Computed values

Formula	Symmetry	Case	Theory	Remark	Result
aqueous [Ce(C3H2O4)(OH)(H2O)4]⁺	-	distorted pentagonal bipyramidal, singlet, ligand bound by 2 carboxyl O; ligand, in any protonation state: malonate	B3LYP-D4/C-PCM with no outer waters	-	O-H bond distance (most positive H) 0.972 Å; E_ZPE 419.5 kJ mol⁻¹; Ce coordination number 7
the reaction Ru(chd)(CO)3* → Ru(cyclo[CH2CHCHCHCHCH])(CO)3* + H* on Al-terminated RuAl(100) precovered with 22.3 Ru per nm²	-	1.61 nm² cell, chd: 1,3-cyclohexadiene	harmonic transition-state theory on r2SCAN+rVV10//rev-vdW-DF2	the same calculation in rev-vdW-DF2 missed its lab check on clean surfaces' barriers; the surface itself rearranges; may include the slab's own magnetism; the layer rearranges into a higher form than its reference, and a lower one may exist; an adsorbate's ring lies on the surface, and has nearly left its metal; it may split as it lands; the program warned about an electronic state; the search may have missed a lower arrangement of the layer; may be too fast, as any rise to the separated fragments isn't counted; further bonds break past the saddle	decadic logarithm of the forward rate coefficient in s⁻¹ at 200 °C 10.8; decadic logarithm of the forward rate coefficient in s⁻¹ at 300 °C 11.2; decadic logarithm of the forward rate coefficient in s⁻¹ at 400 °C 11.4
indium gallium oxide (amorphous, 1 In per 2 Ga)	-	O atom (neighbours Ga at 1.82 Å (which has 4 O), Ga at 1.91 Å (5 O), In at 2.12 Å (6 O)), defect-free, quenched sample 6, 1 eV broadening, energy scale calibrated to ZnO's measured peak	r2SCAN with a full core hole	not checked against measurements; a learned potential made the glass	O K-edge absorption cross section at the 1st of 3 peaks 0.81 Mb; O K-edge absorption cross section at the 2nd of 3 peaks 1.01 Mb; O K-edge NEXAFS cross section at the 3rd of 3 maxima 0.41 Mb
clean Cu2O(111) slab	-	C atom (in C4H10Al; bonded to 3 H and C, and to Cu of the surface; one of 2 alike) of reacted AlEt3 (split into C4H10Al (on Cu and O) and C2H5O (with O from the slab, with no bond to the surface)), coverage 0.81 per nm²	r2SCAN on r2SCAN+rVV10 geometries	another termination may be more stable; the surface is metastable, as it has a lower form; other products may be lower	ground-state QTAIM charge of C -0.09 e; Q_Bader of C (final state, incl. core-hole charge) -1.09 e; increase in the adsorbate's Bader electron population with the core hole (an overestimate of the charge transfer) 0.25; range of initial-state C 1s core-level shifts among like atoms (max − min) 0.06 eV
V_O complex with 2 N replacing 2 neighboring O, near the a-HfO2/a-In2O3 interface	-	2.4 Å into the amorphous In2O3 from interface 1	r²SCAN	one site in one model; the glass itself may hold the carrier; the defect moves or rebonds away from this site; an unsure charge correction; the same calculation in HSE06 missed its lab check	(+6/+5) charge transition level above the VBM of amorphous In2O3 0.63 eV
amorphous In-Ga-Zn oxide (In:Ga:Zn = 1:4:1)	-	O atom (bonded to 1 In and 2 Ga; 3.49 Å from the defect) at an O vacancy (charge 0; the missing O was bonded to 3 Ga; nearest metals Ga at 1.4 Å, Ga at 1.7 Å, Ga at 2.4 Å, Ga at 3.5 Å and In at 3.6 Å)	r²SCAN	such values missed their lab check; a learned potential made the glass	¹⁷O C_Q 3.98 MHz; EFG tensor asymmetry 0.73
single N atom with free-standing graphene containing a 21.8° tilt boundary of 5- and 7-membered rings	-	-	rev-vdW-DF2 on r2SCAN+rVV10 geometries	r2SCAN+rVV10 missed the one such barrier measured; bonds of the sheet break open; partly strain, at r2SCAN+rVV10's lattice constant	saddle-point energy for passage through the sheet relative to the isolated atom -1.53 eV; energy at the penetration saddle point, ½ N2 reference 3.58 eV; energy at the transition state for passing through, with respect to adsorption on the pristine sheet -0.75 eV
indium zinc oxide (amorphous, 1 In per 1 Zn)	-	Zn atom (bonded to 4 O; 2.53 Å from the defect) at interstitial H (charge +1; as a hydroxyl; nearest metals Zn at 2.5 Å, Zn at 2.5 Å, In at 2.6 Å, Zn at 2.9 Å and Zn at 2.9 Å)	HSE06 on r2SCAN geometries	such values missed their lab check; a learned potential made the glass	⁶⁷Zn NMR quadrupolar coupling parameter C_Q -24.9 MHz
reaction 3 MoO2Br2(g) + 4 N2H4(g) → Mo(s) + 2 MoOBr3(g) + 4 H2(g) + 4 N2(g) + 4 H2O(g)	-	-	RPBE//rev-vdW-DF2	this method missed its lab check, putting depositions too far uphill	ΔEel for the reaction -0.81 eV; ΔG at 200 °C with each gas at 1 bar -6.65 eV; ΔG at 300 °C with each gas at 1 bar -7.62 eV; ΔG at 400 °C with each gas at 1 bar -8.60 eV
diamond(111) fully terminated by H, one H per top-layer C atom	-	ordered monolayer of the alkyne C20H38 (C-H* + R-C≡CH → C-CH=CHR*, R = octadecyl), 4.56 molecules per nm², 1 per cell	BEEF-vdW on rev-vdW-DF2 geometries	not checked against measurements	monolayer formation energy per molecule from the uncoated substrate and the vapor (negative values favorable) -1.95 eV
adsorbate-free W (110) facet	-	surface W atom (bonded to 10 W, and to Al of the adsorbate; level with the adsorbate-free surface's top heavy atom) beside intact adsorbed AlMe2(OiPr), coverage 0.88 per nm²	r2SCAN+rVV10	at best metastable, as a reacted form is lower	length of the shortest tungsten–tungsten bond 2.66 Å; W-W bond length (max) 3.18 Å; W(surface)-Al(adsorbate) bond distance 2.77 Å
Ta2N	P-31m	Br at a vacancy trap on the Ta sublattice, Br next to 7 Ta and 4 N, including the vacancy's formation, Br taken from Br2 gas, removed Ta referred to the pure element	r²SCAN	not checked against measurements	energy of solution ΔE_sol (ZPE not included) 4.25 eV; dissolution energy including zero-point vibrational energy 4.28 eV
m-ZrO2	-	C–F defect pair (C(O)–F(O)), charge 0, spin 1/2, on the O site with 4 Zr at a mean 2.21 Å and the O site with 3 Zr at a mean 2.09 Å, about C1 symmetry, nucleus: Zr with 6 O at 2.08 to 2.26 Å and 1 C at 2.27 Å, 2.27 Å from the atom with the most spin	PBEsol on HSE06 geometries	this charge is never the stable one; the isotropic part lacks core polarization	axial hyperfine parameter b of ⁹¹Zr (defined by A∥ = a + 2b) -7.38 MHz
Au atom inserted into amorphous Al2O3	-	charge -1, Fermi level at mid-gap, mean over cells' lowest sites	r2SCAN+rVV10 on r2SCAN geometries	not checked against measurements; a learned potential made the glass	E_sol (ref. bulk Au) 2.57 eV; incorporation energy relative to an isolated Au atom -1.25 eV
clean Si(100)-p(2×2) with buckled dimers	-	band of the antisymmetric Si-C stretch of CH3 bonded to Si (mixed with the rock of CH3 bonded to Si; 2 modes per cell) at the reacting site after the step SiMe3(NMe2) → SiMe3* + NMe2*, 1.2 nm² cell	PBEsol	the product may have lower forms	bond length averaged over the stretching bonds 1.879 Å
atomic H adsorbed on Si-terminated tetragonal WSi2(112) precovered with 12.1 O per nm²	-	1.24 nm² cell	rev-vdW-DF2	the surface itself rearranges; the layer rearranges into a higher form than its reference, and a lower one may exist; may include a further rebuilding of the surface	net charge of the adsorbed species by Bader analysis -0.28 e; change in surface work function after adsorption 0.03 eV; highest harmonic vibrational frequency of the adsorbate 1754 cm^-1
wurtzite GaN	P63mc	Cd–Be defect pair (Cd(Ga)–Be(i)), in its lowest form at each charge	HSE06	not checked against measurements	change in defect formation energy at -1.5% volumetric strain under hydrostatic deformation, charge state +1, Fermi level at the VBM 268 meV; change in defect formation energy at +1.5% volumetric strain under hydrostatic deformation, charge state +1, Fermi level at the VBM -262 meV; ΔE_form (-2% biaxial strain, (001) plane, q = +1, EF at VBM) 507 meV; ΔE_form (+2% biaxial strain, (001) plane, q = +1, EF at VBM) -365 meV; change in defect formation energy at -1% strain under uniaxial stress along [100] for charge state +1, most favorable orientation, Fermi level at the VBM 101 meV; change in defect formation energy at +1% strain under uniaxial stress along [100] for charge state +1, most favorable orientation, Fermi level at the VBM -60 meV
dissociation of adsorbed Al(CH3)F into adsorbed Al(CH3) and F on Pt(111)	-	-	harmonic transition-state theory on rev-vdW-DF2	this method missed its lab check on barriers	log₁₀(k_−1/s⁻¹), reverse step, per site with θ = 1 for each reacting adsorbate, T = 300 °C 11.6
Ti(N(CH3)2)2Cl2 adsorbed on Al-terminated γ-TiAl(110) precovered with 6.6 H per nm²	-	1.37 nm² cell	RPBE//rev-vdW-DF2	the same calculation in rev-vdW-DF2 missed its lab check on clean surfaces; the layer rearranges into a lower form than its reference	adsorption energy ΔE_ads (exothermic negative) -0.65 eV; ΔE_ads relative to the clean surface (positive = weaker adsorption) -0.22 eV
abstraction reaction CH3 + Co(acac)2 → CH4 + Co(CH3C(O)CHC(CH2)O)(acac) (gas phase)	-	acac: acetylacetonate	PBE0-D3(BJ)//ωB97X-D3(BJ)	the same calculation in ωB97M-V missed its lab check on transition metals' reaction enthalpies	enthalpy of reaction at 298 K -48.9 kJ mol⁻¹
amorphous multicomponent oxide with In, Ga and Zn cations in a mole ratio of 1:1:4	-	Zn atom (bonded to 4 O at 1.92 to 2.05 Å), defect-free, quenched sample 6	r²SCAN	such values missed their lab check; a learned potential made the glass	⁶⁷Zn NMR quadrupolar coupling parameter C_Q 20.3 MHz; EFG tensor asymmetry 0.62
substitutional Cr on the Mo site with an adjacent H adatom in freestanding single-layer 2H-MoTe2	-	-	rev-vdW-DF2	the same atoms are lower as another defect; its spin or shape changed in this method; not checked against measurements	binding energy for neutral pair from neutral constituents (energy released on pairing) 0.40 eV
a free-standing (-111) film of 6 cation layers cut from monoclinic (P21/c) Hf0.5Zr0.5O2	-	Hf and Zr in alternate planes, with 2 H2O taken up on each face, doped with 1 Sr for Hf and 1 O vacancy per 44 Å² cell, dopants in the middle layers	r2SCAN+rVV10	not checked against measurements; sensitive to the arrangement of H	layer-resolved mean bond-vector change on doping, cation layer 1 from the higher-E_vac face of the pristine film 0.08 Å; layer-resolved mean bond-vector change on doping, cation layer 2 from the higher-E_vac face of the pristine film 0.16 Å; layer-resolved mean bond-vector change on doping, cation layer 3 from the higher-E_vac face of the pristine film 0.55 Å; layer-resolved mean bond-vector change on doping, cation layer 4 from the higher-E_vac face of the pristine film 0.12 Å; layer-resolved mean bond-vector change on doping, cation layer 5 from the higher-E_vac face of the pristine film 0.02 Å; layer-resolved mean bond-vector change on doping, cation layer 6 from the higher-E_vac face of the pristine film 0.01 Å
B on Si's site near the interface of pseudomorphic Si0.75Ge0.25 on Si(001)	-	2.1 Å into the Si0.75Ge0.25 from interface 1, at a site bonded to 4 Si, Fermi level at the VBM of Si0.75Ge0.25, against α-rhombohedral B and Si	HSE06	one site in one model; not checked against measurements	formation energy of the defect with charge q = -1 1.00 eV